First-principles data

crystal, system, method, remark, result
"OH/H₂O-terminated GaN(0001) (3:1, one ligand on every top Ga) after OH-to-Cl exchange at 5.7 sites/nm²", "removal of one surface atom as GaCl3(g), periodic surface cell, 1.05 nm² in area", r2SCAN+rVV10, "not checked against measurements; a rebuilt layer, which a real surface needn't reach; an upper bound; the polar slab has an unscreened field; the starting surface has a lower form", "removal energy (at the easiest site found, with any ligands taken from the surface) 4.79 eV"
"stack of α-In2Se3-type In2S3 (fourfold side up), α-In2Se3-type In2S3 (fourfold side down) and α-In2Se3-type In2S3 (fourfold side up) (bottom to top) in AcBbA BcCaB CbAaC stacking", "stacking sequence read from the bottom up, capital letters denote anions", rev-vdW-DF2 with spin-orbit coupling, not checked against measurements, share of the conduction band minimum on layer 2 from the bottom 46 %; share of the conduction band minimum on layer 3 from the bottom 17 %
"a-InGaZnO₄ (low density, 5.53 g/cc)", "O atom (bonded to 2 Ga and 1 Zn at 1.80 to 2.03 Å), quenched structure 1, no defects", LAK on r2SCAN geometries, such values missed their lab check; a learned potential made the glass, quadrupole coupling C_Q of ¹⁷O 4.22 MHz
"Mo native oxide, modeled as a-MoO₃ with 4.1 OH/nm²", "3-hexyne adsorbed, 1.46 nm² of surface per supercell", transition-state theory on rev-vdW-DF2//r2SCAN+rVV10, not checked against measurements; one patch of a glass that a learned potential made, log10 of the rate constant of molecular desorption in s⁻¹ (150 °C) 12.1